Q: What does HSE06 give for As substituting for Si at the Σ13 (510)[001] symmetric tilt grain boundary in diamond-cubic Si (charge 0, one solute atom per 1.51 nm²) (remark: not checked against measurements; a carrier is delocalized, so it depends on the cell's size)?
A: The min E_seg vs. substitutional solute in bulk Si (E_seg < 0: segregation favored) is -0.26 eV.

Task: estimate the r2SCAN+rVV10 result for Si2H6 adsorbed on adsorbate-free Si0.5Ge0.5(100) with p(2×2) dimer buckling (1.22 nm² cell) (remark: one random arrangement of the alloy).
Answer: Δμz of the cell on adsorption, with z along the outward normal and positive meaning positive end outward 0.32 e Å, zero-point energy correction to the adsorption energy 0.02 eV and adsorption entropy ΔS_ads at 250 °C and 1 bar, harmonic approximation -145 J/(mol K)

Q: What does HSE06 ΔSCF give for an O atom (bonded to 1 Ga at 1.87 Å and 3 Zn at 1.94 to 2.12 Å; 2.2 Å into the amorphous InGaZn4O7 from the interface) in a stack of a-Al2O3 on a-InGaZn4O7 (remark: atoms' shifts narrowly missed their lab check; one small model of the interface)?
A: The O 1s chemical shift from the average binding energy in the bulk-like region of the amorphous InGaZn4O7 is 0.16 eV.

Task: estimate the ωB97M-V//ωB97X-D3(BJ) result for the gas-phase ion-pair formation e⁻ + SnH2(NHMe2) → SnH(NHMe2)⁺ + H⁻ + e⁻ (remark: not checked against measurements).
Answer: thermodynamic threshold (T = 0 K) 7.91 eV

Task: estimate the r²SCAN result for one additional N atom incorporated in an amorphous MoN matrix (mean over cells, without zero-point energy) (remark: not checked against measurements; the glass itself settled at a saddle, which makes this unsure; a most stable site has a host atom moved to another place, and a lower one may have been missed; one hop may have a higher saddle; the chain of hops may not join up in DFT; leaves out a cell with no converged saddle; exchange with the host's own atoms wasn't searched, and may be easier; for H in metallic glasses such barriers are mostly above the measured ones; a learned potential made the glass).
Answer: activation energy for diffusion 2.50 eV

Q: What does transition-state theory on r2SCAN+rVV10 give for the reaction Si-CH3 + HF → Si-F + CH4 of one molecule with one Si-CH3 bond in Si30C10O55H30 model of organosilicate glass (SiCOH) with a methyl-to-silicon ratio of 1:3 (at one 1.83 Å bond picked as typical, with the attacked Si bonded to 3 O and 1 C, and the leaving C to 3 H and 1 Si at angles of 110°, 111° and 112° to the bond) (remark: not checked against measurements; the glass is a bond-switching model; no tunnelling or back reaction)?
A: The log10 of the frequency factor in s⁻¹ at 900 °C, zero-point term included is 12.2.

Q: What does r2SCAN+rVV10 give for an isolated slab with 8 metal-atom layers built from bulk P21/c HfO2 in the (-101) orientation (with 1 NH3 taken up on each face per 35 Å² cell) (remark: not checked against measurements; sensitive to the arrangement of H; the k-mesh can miss a band edge)?
A: The IP (surface with the higher vacuum level) is 5.39 eV, the ionization energy of the surface with the lower vacuum level is 4.60 eV, the electron affinity (EA) at the higher-vacuum-level face is 2.03 eV, the EEA on the low-vacuum-level side of the slab is 1.24 eV and the calculated band gap Eg (counting any surface states) is 3.36 eV.

Task: estimate the ωB97M-V/SMD//B3LYP-D4 result for the aqueous cleavage of the Si-N bond of Si(NHSiH3)2(NH2)-NHSiH3 (a cluster model of silicon nitride) by HF2⁻ (3 further explicit waters, etchant at 1 mol/L, associative path) (remark: this method missed its lab check; the change with temperature is unreliable; probably overstates the barrier, as another protonated group would leave first; ωB97M-V's Si-N barriers are far below those from measured etch rates).
Answer: maximum Gibbs energy rise from the reactants or any minimum to a later transition state at 80 °C 81.3 kJ mol⁻¹ and log10 of the per-bond transition state theory rate in s⁻¹ at 80 °C in 1 M etchant 0.8

Task: estimate the HSE06 result for aluminum on gallium's site with extra fluorine near the interface of amorphous SiO2 on amorphous InGaZnO4, model 2 (2.3 Å into the amorphous InGaZnO4 from interface 1) (remark: one site in one model; shallow levels aren't counted; the passivant doesn't stay bonded at the defect; includes a wider rearrangement of the stack; its depth differs with its charge).
Answer: thermodynamically stable charge state with EF at the valence band maximum of amorphous InGaZnO4 2 e and most stable charge state when EF lies at the CBM of a-InGaZnO4 -1 e

Q: What does ωB97M-V without VV10//ωB97X-D3(BJ) give for gaseous SiCl3(NHMe) (name: trichloro(methylamino)silane)?
A: The μ_tot is 2.53 D.

Q: What does RPBE//r2SCAN+rVV10 give for a full inhibitor layer of bis(dimethylamino)dimethylsilane (bound by SiMe2(NMe2)2 + H* → SiC4H12N* + C2H7N) on TiN(111) surface with a full O monolayer at bulk-continuation N sites, one in three O present as O-H (1.62 nm² cell, 1.8 molecules per nm²) (remark: r2SCAN+rVV10 missed its lab check on layers' densities and losses; sensitive to the site; some protons have moved; this layer may not form)?
A: The average energy change of the reaction per molecule is -0.02 eV and the reaction energy for re-adsorption of the most weakly bound molecule is 0.84 eV.

Task: estimate the HSE06 ΔSCF on r2SCAN geometries result for an In atom (neighbours O at 2.10, 2.19, 2.22, 2.27 and 2.28 Å; H at 1.89 Å; nearest metal In at 3.24 Å; 1.89 Å from the defect) at an O vacancy holding two H (charge 0; as two H on metals; the missing O was bonded to 2 In and 2 Zn; nearest metals In at 2.2 Å, In at 2.2 Å, Zn at 2.6 Å, Zn at 3.1 Å and In at 3.7 Å) in a-In–Ga–Zn–O with cation ratio In:Ga:Zn = 2:1:2 (remark: not checked against measurements; a learned potential made the glass).
Answer: In 3d binding energy relative to the average for indium in the defect-free film -0.12 eV

Q: What does r²SCAN give for Mn substituting for Sc at the Σ3 (112)[1-10] symmetric tilt grain boundary in L12 Al3Sc (one solute atom per 1.64 nm²) (remark: not checked against measurements)?
A: The solute binding energy at the most stable site relative to a substitutional site in bulk Al3Sc, negative if bound is -0.83 eV.

Q: What does r²SCAN give for near-interface regular oxygen atom, a-HfO2 on a-InGaZn4O7 (5.5 Å into the amorphous HfO2 from interface 2, total charge +1, reaction: among the atoms of O-H, a step that breaks O-H, O-Hf, Hf-H and Hf-O and forms Ga-O, O-Hf, O-Hf, Hf-O, Hf-O, Hf-O and O-H) (remark: one path at one site in one model; a more direct path may be much lower; only H's modes are counted, with one too many at the saddle; not checked against measurements)?
A: The zero-point energy contribution to the forward reaction barrier for hydrogen (¹H) is 0.001 eV, the zero-point energy correction to the forward activation energy, with deuterium is 0.001 eV, the zero-point vibrational energy correction to the reverse activation barrier, ordinary hydrogen (¹H) is 0.004 eV, the zero-point correction to the reverse barrier with deuterium is 0.003 eV, the zero-point energy of the products minus that of the reactants, with hydrogen is -0.002 eV and the zero-point energy contribution to ΔE of reaction, with deuterium is -0.002 eV.

Q: What does PBE0-D3(BJ)//ωB97X-D3(BJ) give for an intermediate species in the gas-phase formation of Rh(SiClF2)(CO)2 from RhCl(CO)2 and SiF2 via insertion (singlet, with both the old and the new bonds) (remark: not checked against measurements)?
A: The enthalpy at 298 K with respect to the infinitely separated reactants is -219.0 kJ mol⁻¹.

Q: What does LAK on r2SCAN geometries give for an O atom (bonded to 3 In and 1 Zn at 2.12 to 2.22 Å) in amorphous InGaZnO4 of low density (5.53 g/cm³) (defect-free, quenched sample 3) (remark: such values missed their lab check; a learned potential made the glass)?
A: The ¹⁷O quadrupole coupling constant (C_Q) is -1.86 MHz.